Calculated properties

Formula  Space group  Case  Method  Remark  Result
OH-terminated amorphous TiO2 (4.1 OH nm⁻²)  -  bis(ethylcyclopentadienyl)ruthenium adsorbed on a full inhibitor layer of acetylacetone (enol) (bound by Hacac + OH* → C5H7O2* + H2O; 2.0 per nm²), 1.46 nm² cell  transition-state theory on rev-vdW-DF2//r2SCAN+rVV10  not checked against measurements; one patch of a glass that a learned potential made; with estimated vibrations  Arrhenius activation energy of molecular desorption (250 °C) 0.85 eV; log10 of the rate constant of molecular desorption in s⁻¹ (150 °C) 8.1; log10 of the rate constant of molecular desorption in s⁻¹ (250 °C) 10.1; log10 of the rate constant of molecular desorption in s⁻¹ (350 °C) 11.4
ZnO  -  H_{i}–Mg_{Zn}, charge +1, Cs symmetry, local vibrational mode: the 2nd highest of 7 found about its light atoms, a bend or wag of H across its bond to O  HSE06 at r2SCAN's lattice  -  harmonic wavenumber 679 cm-1
aqueous-phase Zn–O bond scission by H3PO4 in the Zn(OH)(H2O)2–OIn(OH)2(H2O) cluster model of In-, Ga-, Zn- or Sn-based oxides (IGZO, ITO, etc.)  -  3 further explicit waters, etchant at 1 mol/L, an alternative to the lowest path found, a path on which the metal first binds the new group  LC-ωPBE-D3(BJ)/SMD//B3LYP-D4  this method missed its lab check; the metal has fewer neighbors than in many solids, so may react far more easily than its film; the metal may hold too few waters; ωB97M-V's barriers on metals are below measured ones; forms with a further bridge, which can be much lower, were left out  Gibbs energy barrier at 25 °C (largest rise from the reactants or any minimum reached first) 38.2 kJ/mol
Ge  -  Si_{Ge}–N_{Ge}, net spin 0 μB at charge +1 and 1 μB at charge 0  r2SCAN  one charge would lose its carrier to a band; such energies were too low in their lab check  vertical emission energy if radiative (electron capture at charge +1) 0.38 eV; vertical photoionization energy (hole release from charge +1) 0.06 eV
Al6/Ta(110)  -  unreacted with the surface  r2SCAN+rVV10  this method missed its lab check  energy of the heaped or upright form less the flat-lying form 0.33 eV
clean copper (110) surface  -  (dimethylamino)trimethylsilane adsorbed, 1.08 nm² cell  r2SCAN+rVV10  -  change in the cell's dipole moment on adsorption (positive if its positive end points outward) 0.72 e Å; change in work function on adsorption -1.24 eV; zero-point correction to the adsorption energy 0.00 eV; harmonic entropy of adsorption (250 °C, 1 bar) -191 J/(mol K)
O interstitial in amorphous In-Zn-O (In:Zn = 1:3)  -  at a site where it rests at charge 0 as a peroxide ion, with O bonded to Zn at 1.99 Å, In at 2.20 Å, In at 2.52 Å, and O bonded to Zn at 1.95 Å, In at 2.14 Å  HSE06  a learned potential made the glass; not checked against measurements, and a related check on crystals missed; a single hole may be bound too weakly; one site in one model  transition level below conduction band (0/-1) 0.15 eV; transition level below conduction band (-1/-2) 0.66 eV; transition level above valence band (0/-1) 2.00 eV; transition level above valence band (-1/-2) 1.48 eV
CaAl4  I4/mmm, #139  0.2 at.% excess Ca  PBEsol + transition-state theory with r2SCAN vibrations  the same calculation in r2SCAN missed its lab check on diffusion in compounds; a lower path may exist  Arrhenius activation energy at 300 °C of the net-transport (not tracer) diffusivity of Ca (in the basal plane) 1.35 eV; log10 of the net-transport (not tracer) diffusivity of Ca in cm²/s at 100 °C (in the basal plane) -22.8; log10 of the net-transport (not tracer) diffusivity of Ca in cm²/s at 300 °C (in the basal plane) -16.3; log10 of the net-transport (not tracer) diffusivity of Ca in cm²/s at 400 °C (in the basal plane) -14.5
gas-phase reaction Se(tBu)Cl → SeCl + tBu  -  -  a collision-limit estimate on ωB97M(2)//PBE0-D3(BJ)  not checked against measurements  log10 of an upper bound on the high-pressure rate constant in s⁻¹ (200 °C) -9.6; log10 of an upper bound on the high-pressure rate constant in s⁻¹ (300 °C) -4.6; log10 of an upper bound on the high-pressure rate constant in s⁻¹ (400 °C) -1.1
elementary step CO2* → CO* + O* at the N/Ti-terminated (100) surface of TiN  -  -  harmonic transition-state theory on r2SCAN+rVV10//rev-vdW-DF2  the same calculation in rev-vdW-DF2 missed its lab check on barriers  log10 of the forward rate constant in s⁻¹ (200 °C) 8.1; log10 of the forward rate constant in s⁻¹ (300 °C) 9.2; log10 of the forward rate constant in s⁻¹ (400 °C) 10.0; log10 of the backward rate constant in s⁻¹ (300 °C, per site at unit coverages) 8.1; log10 of the reaction probability per collision from the gas (300 °C) 0.0
gaseous Hf(OEt)  -  name: ethoxohafnium  r2SCAN-D4//ωB97X-D3(BJ)  not checked against measurements  vertical ionization energy 6.15 eV; adiabatic ionization energy 6.01 eV
gas-phase electron-impact dissociative ionization CHFBr2 + e⁻ → F⁺ + CHBr2 + 2e⁻  -  -  B2GP-PLYP-D3(BJ)//ωB97X-D3(BJ)  this method's mean absolute error is over its lab check's limit  thermochemical threshold energy at 0 K 21.87 eV
reaction of adsorbed RhF2 with adsorbed H to form adsorbed RhF and HF on silicon-terminated RhSi(011) (MnP-type structure with b < a < c)  -  -  rev-vdW-DF2  the saddle is only one stage's, and another may be higher; DFT didn't follow the whole path; a reactant or product has no intact minimum  Rh-F distance in the transition state (breaking bond) 2.03 Å; F-H distance in the transition state (forming bond) 1.47 Å; magnitude of the transition state's imaginary frequency (rigid slab) 358 cm-1; net Bader charge on the adsorbate in the transition state -1.44 e
SiC  P6_3mc, #186  4H polytype, in shear on (11-20) along [0001], other stresses relaxed  r2SCAN  past the first instability in r2SCAN  strain normal to the plane (at 35% shear strain) -3.7 %; strain normal to the plane (at 36.5% shear strain) -3.9 %; strain normal to the plane (at 38.5% shear strain) -3.9 %
InGaZnO4 in the amorphous state  -  O atom (neighbours Ga at 2.02 Å (which has 5 O), In at 2.06 Å (5 O), In at 2.12 Å (5 O), Zn at 2.40 Å (5 O); 2.55 Å from the defect) at an O vacancy holding two H (charge 0; as two H on metals; the missing O was bonded to 1 In, 1 Ga and 1 Zn; nearest metals Ga at 1.8 Å, Zn at 2.2 Å, In at 2.3 Å, Zn at 2.8 Å and Ga at 3.6 Å)  r2SCAN ΔSCF  not checked against measurements; a learned potential made the glass; includes a lasting rearrangement of the glass  core-level O 1s binding-energy shift (relative to its element's mean in the defect-free film) -0.56 eV
low quartz (SiO2)  -  H_{i}–Mg_{Si}, net spin 1 μB at charge -2 and 0 μB at charge -3  DD-r2SCAN  one charge is never the lowest (negative U); the pair isn't bound at some charges; an unsure charge correction  mass-weighted displacement ΔQ between the charge states (-2/-3) 7.39 amu^½ Å; largest displacement of an atom between the charge states (-2/-3) 1.43 Å
CoSi(201)  P2_13, #198  outer planes as cut: Si/Co/Co/Co at depths of 0.0/0.2/0.3/0.8 Å  r2SCAN+rVV10//rev-vdW-DF2  not checked against measurements  surface energy (at mid-range chemical potentials) 2.99 J/m2
(2×2)-O/Ru(0001) (0.25 ML, hcp hollow)  -  surface O atom (bonded to 3 Ru, and to Mg of the adsorbate; 0.1 Å above the adsorbate-free surface's top heavy atom) beside intact adsorbed MgCp2, coverage 0.99 per nm²  r2SCAN on r2SCAN+rVV10 geometries  partly dissociated, with a bond stretched by over 18%  Bader charge of O (ground state) -1.09 e; Bader charge of O (with the core hole, counting its charge) -0.76 e
gas-phase dissociative electron attachment e⁻ + IrCp(OH2) → Ir(OH2)⁻ (as loosely held pieces) + Cp  -  -  PBE0-D3(BJ)//ωB97X-D3(BJ)  not checked against measurements; a ground state's spin is unsure  thermochemical threshold energy at 0 K 1.82 eV
amorphous indium gallium zinc oxide with an atomic ratio of In:Ga:Zn = 2:3:1  -  In atom (neighbours O at 2.07, 2.08, 2.11, 2.20, 2.27 and 2.35 Å; nearest metal In at 3.03 Å; 3.05 Å from the defect) at interstitial H (charge +1; as a hydroxyl; nearest metals In at 2.7 Å, In at 2.8 Å, In at 2.9 Å, In at 2.9 Å and In at 3.0 Å)  LAK on r2SCAN geometries  such values missed their lab check, which had only other elements; a learned potential made the glass  quadrupole coupling C_Q of ¹¹⁵In 190 MHz; field-gradient asymmetry η 0.36
regular Ga-O bond near the a-Al2O3/a-InGaZn4O7 interface  -  0.3 Å into the amorphous InGaZn4O7 from interface 1, total charge 0, reaction: Ga-O + H2 → Ga-H + H-O  HSE06  one path at one site in one model; an end point may not be fully relaxed; not checked against measurements  energy of the initial state relative to the neutral site alone and H2 in the gas 1.21 eV; energy of the transition state relative to the neutral site alone and H2 in the gas 2.18 eV
free pair of neutral potassium and molybdenum atoms  -  lowest electronic state found, head-on collision, by centre-of-mass energy  scalar-relativistic LDA  not checked against measurements  distance of closest approach (at 1000 eV) 0.563 Å; distance of closest approach (at 3000 eV) 0.3856 Å
gas-phase electron-impact dissociative ionization InCl2(OH) + e⁻ → Cl⁺ + InCl(OH) + 2e⁻  -  -  ωB97M-V//ωB97X-D3(BJ)  not checked against measurements  thermochemical threshold energy at 0 K 16.72 eV
gaseous HfH4  -  name: hafnium tetrahydride  ωB97M-V//ωB97X-D3(BJ)  -  H 1s share of the orbital emptied by vertical ionization 68 %; Hf 5d share of the orbital emptied by vertical ionization 27 %; share of the orbital emptied by vertical ionization that lies outside the free atoms' occupied shells 5 %; root-mean-square radius of the orbital emptied by vertical ionization 1.9 Å